Computed values

Na and Ga co-doped wurtzite ZnO (16.7% and 16.7% of cation sites, respectively) (stress-free, one quasi-random Zn32Na8Ga8O48 cell) was studied in r2SCAN+rVV10, where its O effective coordination number equals 3.6 and its average bond distance of O to its bonded neighbors equals 1.952 Å.

SiBrI$_{3}$_ads → SiI$_{3}$_ads + Br_ads on silicon-terminated tetragonal WSi$_{2}$(112) was studied in harmonic transition-state theory on rev-vdW-DF2 (remark: this method missed its lab check on barriers; an adsorbate has partly split; the barrier may be far too high, as the path may not begin at the reactant's lowest pose; the saddle is mainly another motion than the bond's breaking; further bonds break past the saddle), where its decadic logarithm of the forward rate coefficient in s⁻¹ at 200 °C equals 2.3, its decadic logarithm of the forward rate coefficient in s⁻¹ at 300 °C equals 4.0 and its decadic logarithm of the forward rate coefficient in s⁻¹ at 400 °C equals 5.2.

Within r2SCAN+rVV10 on rescaled rev-vdW-DF2 geometries, Si in place of one Mo atom 1.2 Å below the Si-terminated hexagonal MoSi2(10-11) surface (Si relaxes off the site) (remark: the same calculation in rev-vdW-DF2 missed its lab check on pure metals) is found to have a ΔE$_{sub}$ (Si from Si(s), Mo to Mo(s)) of 2.50 eV and an energy of segregation from the corresponding site 4.6 Å deep to this site (negative if favorable) of -2.07 eV.

An N atom (in C10H26HfN3; bonded to H, C and Hf; accepting an H bond from O) of the adsorbed product of the step O-Hf(NEt2)3* → O-Hf(NHEt)(NEt2)2* + CH2=CH2 (earlier: Hf(NEt2)4 binds at O-H and loses NEt2 as HNEt2) on α-cristobalite SiO2(101) with 4.9 single silanols per nm² (coverage 0.61 per nm²) was studied in PBEsol ΔSCF on r2SCAN+rVV10 geometries (remark: not checked against measurements; the product may have lower forms), where its core-level N 1s binding-energy shift (relative to N bonded to 2 C and Hf in gaseous Hf(NEt2)4) equals 0.54 eV.

Within r2SCAN+rVV10//rev-vdW-DF2, the surface reaction HCl_ad → Cl_ad + H_ad on Mo(110) in the presence of 8.0 preadsorbed N per nm² (1.12 nm² cell) (remark: the same calculation in rev-vdW-DF2 missed its lab check on clean surfaces' barriers; any barrier to entering the layer is left out) is found to have an energy of the activated complex relative to the reactant in the gas phase of 0.17 eV.

gaseous RuOBr4⁺ (doublet, rearranged, cation of: tetrabromooxoruthenium) was studied in ωB97X-D3(BJ), where its Hirshfeld charge q(Ru) equals 0.61 e, its Hirshfeld charge q(O) equals -0.13 e, its least positive Hirshfeld partial charge among the bromine atoms equals -0.01 e, its highest q$_{Hirshfeld}$ among the Br atoms equals 0.29 e, its Hirshfeld spin density on Ru equals 0.57 and its Hirshfeld spin density on O equals 0.17.

Si(NCO)$_{4}$ on clean Cu(111) (coverage 1.14 per nm², intact) was studied in rev-vdW-DF2 (remark: the same calculation in r2SCAN+rVV10 missed its lab check), where its E$_{ad}$ (negative values indicate attraction to the surface) equals -0.56 eV.

Ni on Nb's site in NbSi2 (space group P6222) was studied in r2SCAN + defect scattering theory (remark: not checked against measurements), where its direction-averaged residual resistivity per atomic percent in the dilute limit equals 89.5 μΩ cm per at.%, its residual resistivity increase per at.% of defects along [100], dilute limit equals 107 μΩ cm per at.% and its c-axis residual resistivity per atomic percent in the dilute limit equals 53.4 μΩ cm per at.%.